compound  symmetry  system  functional  remark  result
beta-gallia  C2/m  P-on-O substitution (PO), charge 0, spin 1/2, on the O site with 3 Ga at a mean 1.91 Å, about Cs symmetry, nucleus: O with 3 Ga at 1.84 to 1.96 Å, 3.16 Å from the atom with the most spin, mean of 2 alike  r2SCAN on HSE06 geometries  this charge is never the stable one  ¹⁷O NQCC 6.55 MHz; spin-up minus spin-down electron count in the atom's Voronoi cell 0.029 electrons
Al-terminated θ-CuAl2(110) with one adsorbed C atom per cell  -  cut with its top layer 1.35 Å above the next (Al) layer, termination variant 1, 163 Å² surface cell  PBEsol + Boltzmann transport  the same calculation in r2SCAN missed its lab check on pure metals  diffusivity of surface scattering, 1 - p (0 if perfectly specular) 0.626; current-direction-averaged slope of film resistivity versus inverse thickness per surface, thick-film limit 7.81 μΩ cm nm; Δρ·d per surface, thick-film limit, I ∥ [001] 7.27 μΩ cm nm; Δρ·d per surface, thick-film limit, I ∥ [1-10] 8.36 μΩ cm nm; diffuse scattering cross section per defect 40.7 Å²; defect contribution to resistivity times film thickness, relative to the clean surface and normalized to 1 defect/nm² 5.08 μΩ cm nm